Computed values

AlB2-type YB2, Pd on the Y site (Pd_Y), site fraction 1/18 by hybrid DFT (HSE06) (remark: doubtful) -> ΔE_sub 2.02 eV
hexagonal Pt3B in P6_322, hexagonal, P on the B site (P_B), site fraction 1/6 by hybrid DFT (HSE06) (remark: doubtful: it includes the strain energy of another functional's geometry) -> ΔE_sub 0.07 eV